CoCuAl in F-43m, (110) surface, 7.8 Å film
functional: DFT-PBE
E_vac − E_F: 4.08 eV

CSi₃ in #160, (112̄0) surface, slab thickness = 6.8 Å
functional: DFT-PBE
E_vac − E_F: 4.76 eV

VS₂ in #164, two-dimensional structure, thickness of 2 layers
functional: PBE+D3(BJ)
E_vac − E_F: 5.51 eV

B20 MnSi in P213, (001) surface, 8.9 Å film
functional: DFT-PBEsol
E_vac − E_F: 4.34 eV

GaBi in #129, (100) surface, slab thickness = 4.7 Å
functional: DFT-PBE
E_vac − E_F: 4.07 eV

Nb₄CNS₂ in #164, (112̄0) surface, slab thickness = 6.6 Å
functional: DFT-PBE
E_vac − E_F: 3.98 eV

IrPd2NiGe2 in P-4m2, (001) surface, 12.9 Å film
functional: DFT-PBEsol
E_vac − E_F: 4.73 eV

WMo₂ in #69, (001) surface, slab thickness = 20.0 Å
functional: optB88-vdW
E_vac − E_F: 4.80 eV

NbVP₂ in #44, (010) surface, slab thickness = 6.6 Å
functional: DFT-PBE
E_vac − E_F: 4.27 eV

Sr₂FeO₃Cl in #129, (100) surface, slab thickness = 7.7 Å
functional: DFT-PBEsol
remark: not the ground state
E_vac − E_F: 3.60 eV

trigonal Te, (101̄1) surface, slab thickness = 17.9 Å
functional: DFT-PBEsol
E_vac − E_F: 5.22 eV
expt.: Te (hexagonal, P3121): work function = 4.95 eV

PtNi₂Al₃ in #65, (100) surface, slab thickness = 4.1 Å
functional: rev-vdW-DF2
E_vac − E_F: 5.06 eV

dhcp Al in #194, (0001) surface, slab thickness = 7.1 Å
functional: DFT-r2SCAN
remark: doubtful
E_vac − E_F: 3.79 eV
expt.: Al (Fm-3m): work function = 4.08 eV (approximate, electrode metal)

Zr2Si in I4/mcm, (101) surface, 8.2 Å film
functional: DFT-PBE
E_vac − E_F: 3.31 eV

ε-AuSn₂, (100) surface, slab thickness = 7.1 Å
functional: DFT-r2SCAN
E_vac − E_F: 4.14 eV

B2 AuZn in Pm-3m, (110) surface, 9.0 Å film
functional: WC
E_vac − E_F: 4.81 eV